Simulation summary

Compound & Space group & System & Functional & Result & experimental value \\
\hline
RbAuIn2 & Cmcm & - & r2SCAN+rVV10 & formation energy from the elements -0.29 eV/atom & - \\
GeTeSe & I4₁/acd & - & r2SCAN+rVV10 & density ρ 5.01 g/cm3; cohesive energy per atom 3.23 eV/atom & GeTeSe (β): density = 5.2 g/cm³ (phase obtained by shock compression) \\
Mg₂MnVO₄ & P2/m & - & DFT-r2SCAN & magnetic moment per atom 0.00 Bohr magnetons per atom & - \\
Ca3MgTcO6 & R-3c & - & DFT-r2SCAN & density ρ 4.19 g/cm3; energy relative to the most stable decomposition products 55 meV per atom; cohesive energy per atom 5.60 eV/atom & - \\
NbPd₃Te₃ & P2₁/m & - & r2SCAN+rVV10 & formation energy from the elements -0.42 eV/atom & - \\
Zr3TiN5 & Cmc21 & - & DFT-r2SCAN & formation energy from the elements -1.80 eV/atom & - \\
alabandite (MnS) & - & - & DFT-r2SCAN & site magnetic moment (max.) 4.30 μB; saturation magnetisation μ_0M_s 0.00 T; magnetic energy difference ΔE = E_other − EFM (lowest-energy other order) -115.7 meV per magnetic atom & ordered moment = 5 μB (α, for Mn, low temperature, neutron diffraction) \\
LuFe₁₀Si₂ & Immm & - & DFT-r2SCAN & shear modulus of elasticity 85 GPa; elastic modulus (E) 214 GPa & - \\
Mg2Al2O5 & R-3m & - & DFT-r2SCAN & formation energy from the elements -3.05 eV/atom & - \\
TbCr₃Te₃ & P3̄m1 & - & DFT (LDA) & noncollinear (NCL) energy gain ΔE vs. the lowest collinear (CL) state 31.0 meV per magnetic atom; stabilisation energy of non-collinear magnetic order at fixed crystal structure 49.8 meV per magnetic atom; stabilisation energy of non-coplanar magnetic order with respect to the lowest-energy planar or collinear order 0.0 meV per magnetic atom; stabilisation energy of the lowest-energy order found (collinear or non-collinear) with respect to the candidate's own magnetic order 31.0 meV per magnetic atom; spin-spin angle θij of the nearest noncollinear pair 120 °; energy of the FM state above the lowest magnetic order (collinear or noncollinear) 324 meV per magnetic atom & - \\
SnSiO4 & P-421m & - & r2SCAN+rVV10 & density ρ 5.98 g/cm3; energy relative to the most stable decomposition products 162 meV per atom; cohesive energy per atom 5.62 eV/atom & - \\
La₂FeTiAsN₃ & P4/nmm & - & DFT-r2SCAN & magnetic moment per atom 0.00 Bohr magnetons per atom & - \\
Li₄TiMo₁₂S₁₆ & P1̄ & - & DFT-r2SCAN & density ρ 5.09 g/cm3; cohesive energy per atom 4.82 eV/atom & - \\
YIn₃N₄ & Pmn2₁ & - & DFT-r2SCAN & density ρ 6.27 g/cm3; energy relative to the most stable decomposition products 67 meV per atom; cohesive energy per atom 4.31 eV/atom & - \\
TcPd₅ & C2/m & - & DFT-r2SCAN & density ρ 11.72 g/cm3; energy relative to the most stable decomposition products 75 meV per atom; cohesive energy per atom 4.42 eV/atom; N(EF) 0.90 per eV per atom & - \\
rhombohedral graphite (C) & R-3m & no spin & r2SCAN+rVV10 & shear modulus of elasticity 121 GPa; elastic modulus (E) 292 GPa & C (diamond, Fd-3m): shear modulus = 530 GPa, Young's modulus = 1200 GPa (natural diamond) \\